## Mo3NbTi (R3m)
GGA-PBEsol results
bulk resistivity at room temperature: 10.7 μΩ·cm

## SnGaSb (P-3m1)
DFT-LDA results
Debye temperature (elastic): 240.8 K

## SrCaMgAsSb (Cmc21)
DFT-LDA results
remark: without LO-TO splitting
top zone-centre optical mode: 279 cm^-1

## NaLi2Lu3S6 (C2/m)
r2SCAN+D4 results
hole conductivity effective mass (directional harmonic mean): 0.632 m_0
highest zone-center phonon frequency of the computed cell: 300.3 cm^-1

## Pt2Pd3 (I4/mmm), +1% biaxial strain in the (110) plane
EAM (force field) results
strain energy Es: 1.738 meV/atom
avg. in-plane stress (+ = tension): 1.839 GPa

## MgRb2I3Cl (Immm)
DD-r2SCANH results
calculated bandgap energy: 5.81 eV

## Cd2Pb2S3Se (R-3m)
HSE results
average volume per atom: 23.9 Å³/atom

## FrScSe2 (R-3m), on the lattice of FrLuSe2
HISS results
calculated direct band gap: 2.926 eV

## Rh3K3Te5Se (Cm)
HSE results
highest zone-center phonon frequency of the computed cell: 216.6 cm^-1
E_mix (ref. KRhSe2 and KRhTe2, both R-3m): 11.32 meV/atom

## MoMnFeAl (P4mm), +1.2% biaxial strain in the (100) plane
r²SCAN results
average volume per atom: 12.6 Å³/atom

## Ga3In3As2Sb4 (Pmm2)
HSE results
remark: doubtful: it includes the strain energy of another functional's geometry
E_form: -0.26 eV atom⁻¹

## PbLi2Se3 (Imm2)
LAK results
electron effective mass: 0.35 m_0